Simulation summary

Within MACE-MPA-0 (machine-learned potential), ilmenite CdTiO3 (R-3) (+1% biaxial strain in the (0001) plane) is found to have an E_strained − E_unstrained of 2.314 meV/atom and a ⟨σ∥⟩ (tension positive) of 2.995 GPa.

Within PET-OMat-S (machine-learned potential), Al8As7Sb (Pm) ((001) in-plane biaxial strain of -1%) is found to have an E_strained − E_unstrained of 1.875 meV/atom and a ⟨σ∥⟩ (tension positive) of -1.244 GPa.